Computed values

* polar orthorhombic HfO₂ (Pca2₁), Hᵢ-C_O complex, charge 0, spin 1/2, on the O site with 3 Hf at a mean 2.10 Å, about C1 symmetry, nucleus: Hf with 6 O at 2.07 to 2.22 Å, 1 C at 2.14 Å and 1 H at 2.55 Å, 2.14 Å from the atom with the most spin: hybrid DFT (HSE06) (remark: this charge is never the stable one; the electron may be partly the host's own) local spin population from Voronoi analysis 0.004 electrons, s-orbital spin population in the atom's PAW sphere -0.001 electrons, d-projected spin magnetization within the atom's PAW sphere -0.001 electrons
* monoclinic ZrO2 (P21/c), Nb on Zr's site next to a vacancy of O, charge -2, spin 1/2, on the O site with 4 Zr at a mean 2.21 Å, about C1 symmetry, nucleus: Zr with 6 O at 2.11 to 2.24 Å, 3.12 Å from the atom with the most spin: r2SCAN on HSE06 geometries local spin population from Voronoi analysis 0.009 electrons
* wurtzite GaN, Mn_Ga-Cd_Ga complex, charge +1, spin 1, about Cs symmetry, nucleus: Mn with 4 N at 1.74 to 1.83 Å, part of the defect and with the most spin: r2SCAN on HSE06 geometries local spin population from Voronoi analysis 1.959 electrons
* 4H-SiC, Rh_Si, 4H polytype, charge -1, spin 1, on the hexagonal site of Si, about Cs symmetry, nucleus: Si with 4 C at 1.84 to 1.90 Å, 3.1 Å from the atom with the most spin, mean of 2 alike: DD-PBE0 on HSE06 geometries (remark: the ground state is unsure) local spin population from Voronoi analysis 0.033 electrons
* zinc-blende GaP, Hᵢ-V_Ga complex, charge 0, spin 1, about C3v symmetry, nucleus: Ga with 4 P at 2.36 Å, 4.6 Å from the atom with the most spin, mean of 3 alike: DD-PBE0 on HSE06 geometries local spin population from Voronoi analysis -0.001 electrons
* ordered Hf₀.₅Zr₀.₅O₂ (Pc), Si_Hf-La_Hf complex, polar orthorhombic phase, Hf and Zr in alternate (001) planes, charge 0, spin 1/2, about C1 symmetry, nucleus: La with 8 O at 2.32 to 2.91 Å, part of the defect, 4.56 Å from the atom with the most spin: r2SCAN on HSE06 geometries (remark: a lower, rearranged state exists) local spin population from Voronoi analysis 0.007 electrons
* wurtzite AlN (P63mc), B on Al's site next to interstitial N, charge +1, spin 1, about Cs symmetry, nucleus: N with 1 N at 1.27 Å, 1 B at 1.62 Å and 1 Al at 2.02 Å, part of the defect and with the most spin: r2SCAN on HSE06 geometries (remark: the ground state is unsure) local spin population from Voronoi analysis 0.821 electrons
* sinoite (Si₂N₂O), vanadium-on-silicon substitution, charge 0, spin 1/2, about C1 symmetry, nucleus: V with 1 O at 1.75 Å and 3 N at 1.84 to 1.85 Å, part of the defect and with the most spin: r2SCAN on HSE06 geometries local spin population from Voronoi analysis 0.949 electrons
* diamond cubic Si, Se_Si-Au_Si complex, charge +2, spin 1/2, about Cs symmetry, nucleus: Si with 3 Si at 2.32 to 2.38 Å and 1 Au at 2.43 Å, 4.04 Å from the atom with the most spin, mean of 2 alike: DD-PBE0 on HSE06 geometries local spin population from Voronoi analysis 0.071 electrons
* cassiterite (SnO₂), Zn_Sn-Sb_Sn complex, charge +1, spin 1, about C1 symmetry, nucleus: Sn with 6 O at 2.02 to 2.17 Å, 4.92 Å from the atom with the most spin: hybrid DFT (HSE06) local spin population from Voronoi analysis -0.007 electrons, s-orbital spin population in the atom's PAW sphere -0.004 electrons, integrated p spin density inside the atomic PAW sphere -0.007 electrons, d-projected spin magnetization within the atom's PAW sphere -0.002 electrons, atomic f spin population ρf (PAW sphere) 0.001 electrons
* sapphire (Al₂O₃), F_O-C_O complex, charge +1, spin 1, about C1 symmetry, nucleus: C with 4 Al at 1.93 to 2.10 Å, part of the defect and with the most spin: r2SCAN on HSE06 geometries (remark: the ground state is unsure) local spin population from Voronoi analysis 1.417 electrons
* ZB GaAs, Ta_Ga, charge +1, spin 1/2, about D2d symmetry, nucleus: Ga with 4 As at 2.44 to 2.48 Å, 4.05 Å from the atom with the most spin, mean of 8 alike: PBEsol on HSE06 geometries local spin population from Voronoi analysis 0.018 electrons
* zircon-type HfSiO₄, Y_Hf-P_Si complex, charge -1, spin 1/2, about C1 symmetry, nucleus: P with 4 O at 1.58 to 1.68 Å, part of the defect and with the most spin: hybrid DFT (HSE06) (remark: this charge is never the stable one) local spin population from Voronoi analysis 0.484 electrons, s-orbital spin population in the atom's PAW sphere 0.127 electrons, integrated p spin density inside the atomic PAW sphere 0.169 electrons, d-projected spin magnetization within the atom's PAW sphere 0.045 electrons
* cubic Y2O3, Mn substitutional on Y, charge -1, spin 5/2, on the Y site with 6 O at a mean 2.28 Å, about S6 symmetry, nucleus: Mn with 6 O at 2.30 Å, part of the defect and with the most spin: r2SCAN on HSE06 geometries local spin population from Voronoi analysis 4.675 electrons
* hexagonal La₂O₃, Si_La-Ge_La complex, charge +1, spin 1/2, about C1 symmetry, nucleus: Si with 4 O at 1.64 to 1.67 Å and 2 La at 3.24 to 3.25 Å, part of the defect, 3.73 Å from the atom with the most spin: PBEsol on HSE06 geometries (remark: this charge is never the stable one) local spin population from Voronoi analysis 0.002 electrons